| formula | space group | functional | remark | formation enthalpy [eV/atom] |
|---|---|---|---|---|
| Hf3Sn3N8 | R3 | PBEsol | - | -0.67 |
| ZrWTi2Si4 | Pmm2 | r2SCAN+rVV10 | doubtful: it includes the strain energy of another functional's geometry | -0.37 |
| tetragonal SrRuO3 | I4/mcm | LDA | doubtful: it includes the strain energy of another functional's geometry | -2.21 |
| ScTi6Ta | P-6m2 | r2SCAN+rVV10 | doubtful: it includes the strain energy of another functional's geometry | 0.06 |
| Hg3ZnSeTe3 | R3m | PET-MAD-S 1.6 (machine-learned potential) | - | -0.32 |
| Fe7Co | Im-3m | r2SCAN | doubtful: it includes the strain energy of another functional's geometry | -0.06 |
| InGaSe3 | Cm | LAK | doubtful: it includes the strain energy of another functional's geometry | -0.55 |
| Fe2IrNi | P4/mmm | PBE | doubtful | 0.05 |